1. bare Ru(0001) slab, reaction Ru(EtCp)2 → C14H17Ru* + H* (by C-H scission; Ru(EtCp)2 = bis(ethylcyclopentadienyl)ruthenium) at a full inhibitor layer of methanethiol (bound by MeSH → CH3S* + ½ H2; 6.3 per nm²), less one molecule per cell,, 1.57 nm² of surface per supercell: r2SCAN+rVV10 Bader charge of the reacting Ru atom at the transition state 0.15 e, Bader charge of the reacting C atom at the transition state -0.23 e, Bader charge of the reacting H atom at the transition state -0.05 e
2. m-HfO₂(001) on a-SiO₂, O atom (bonded to 2 Hf at 1.92 to 1.93 Å with an angle of 139°; 2.3 Å from the defect's centre; 0.3 Å into the monoclinic HfO2 from the interface) at interstitial H (charge -1; 1.2 Å into the monoclinic HfO2 from the interface) in a stack: PBEsol ΔSCF on HSE06 geometries (remark: atoms' shifts narrowly missed their lab check; one small model of the interface) O 1s CLS vs. the average BE in the defect-free m-HfO₂ interior -1.04 eV, O 1s binding-energy shift excluding final-state screening, referenced to the average inside monoclinic HfO₂ without the defect -1.08 eV, total minus initial-state O 1s binding-energy shift, both referenced to the average inside monoclinic HfO₂ without the defect 0.04 eV
3. aqueous cleavage of the Si-O bond of Si(OH)2-O in the ring Si(OH)2O(Si(OH)2O)2 (a cluster model of strained SiO2) by HF, 3 extra explicit H2O, [etchant] = 1 M, associative pathway: ωB97M-V/C-PCM//B3LYP-D4 (remark: this method missed its lab check; the change with temperature is unreliable) log10 of the Eyring rate constant per bond (s⁻¹) at 80 °C and 1 M etchant 2.8
4. amorphous InGaZnO4, Ga atom (bonded to 4 O at 1.84 to 1.88 Å), defect-free, quenched sample 5: r²SCAN (remark: such values missed their lab check; a learned potential made the glass) ⁷¹Ga C_Q 8.8 MHz, quadrupole asymmetry parameter η 0.55